Calculated properties

Crystal; Space group; System; Theory; Substitution energy E_sub [eV]
YScIn₂N₄; Pmmm, no. 47; hafnium-for-yttrium substitution, site fraction 1/4; MACE-MPA-0 (machine-learned potential); -0.48